DFT results

Compound & Space group & Method & Average hole effective mass [mₑ] \\
\hline
Al2SeSn & I-42d, tetragonal & r2SCAN, averaged at 300 K, over all directions & 1.11 \\
AlMgO4Sc & R3m, rhombohedral & r2SCAN+rVV10, averaged at 300 K & 2.66 \\
AgAlO2 & P63/mmc & r2SCAN+rVV10, averaged at 300 K & 2.56 \\
γ-GeMg2O4 & - & r2SCAN+rVV10, averaged at 300 K & 2.50 \\
pyrite-type RuS2 & Pa-3 & r2SCAN, without spin-orbit coupling, averaged at 300 K, over all directions & 1.82 \\
LiHgAsO4 & Pnma & r2SCAN, averaged at 300 K, over all directions & 1.69 \\
Cd2SeTe3Zn2 & C2, monoclinic & r2SCAN+rVV10, averaged at 300 K & 0.52 \\
K2TiSi3O9 & P63/m & r2SCAN+rVV10, averaged at 300 K & 4.48 \\
Mg3N2 & Ia-3 & r2SCAN, averaged at 300 K, over all directions & 4.39 \\
Al2GeO5 & Pnnm, orthorhombic & r2SCAN, averaged at 300 K, over all directions & 3.22 \\
Mg3N4W & Pmn21, orthorhombic & r2SCAN, averaged at 300 K, over all directions & 2.22 \\
F5Nb2 & Im-3m, cubic & r2SCAN+rVV10, averaged at 300 K & 25.88 \\
scheelite-type SrMoO4 & I41/a & r2SCAN+rVV10, averaged at 300 K & 3.43 \\
GaLiMo2O8 & P-1, triclinic & r2SCAN+rVV10, averaged at 300 K & 9.57 \\
InAlO3 & P63/mmc & r2SCAN, without spin-orbit coupling, averaged at 300 K, over all directions & 2.01 \\
GaLiO2 & Pna21, orthorhombic & r2SCAN+rVV10, averaged at 300 K & 1.88 \\
zircon-type O4ScV & - & r2SCAN+rVV10, averaged at 300 K & 3.55 \\
AgCu2AsS4 & Pmn21 & r2SCAN, averaged at 300 K, over all directions & 1.12 \\
Bi3InO16Ta4 & P2, monoclinic & r2SCAN+rVV10, without spin-orbit coupling, averaged at 300 K, over all directions & 2.84 \\
Al4C2SSe & I-4, tetragonal & r2SCAN, without spin-orbit coupling, averaged at 300 K, over all directions & 0.81 \\
LiTbS2 & R-3m & r2SCAN, averaged at 300 K, over all directions & 0.91 \\
olivine-type LiO4ScSi & - & r2SCAN+rVV10, averaged at 300 K & 3.50 \\
Al6Cd4O12Te & I-43m, cubic & r2SCAN+rVV10, averaged at 300 K & 11.28 \\
CeN2Sr & R-3m, rhombohedral & r2SCAN, averaged at 300 K, over all directions & 1.13 \\
melilite-type Ba2Ge2MgO7 & - & r2SCAN+rVV10, without spin-orbit coupling, averaged at 300 K, over all directions & 10.43 \\
Br2HgNO3Rb & P63/mmc, hexagonal & r2SCAN+rVV10, averaged at 300 K & 38.06 \\
Cd3ZnSe4 & P-43m & r2SCAN, averaged at 300 K, over all directions & 0.82 \\
CsLaCdS3 & Cmcm & r2SCAN+rVV10, without spin-orbit coupling, averaged at 300 K, over all directions & 2.95 \\
Ga3AlN4 & Pm & r2SCAN+rVV10, averaged at 300 K & 1.53 \\
NNd3S3 & Pnma, orthorhombic & r2SCAN+rVV10, without spin-orbit coupling, averaged at 300 K, over all directions & 1.26 \\
thortveitite-type Cd2As2O7 & C2/m & r2SCAN+rVV10, averaged at 300 K & 1.65 \\
Ga2S5Se & P1, triclinic & r2SCAN+rVV10, without spin-orbit coupling, averaged at 300 K, over all directions & 1.68 \\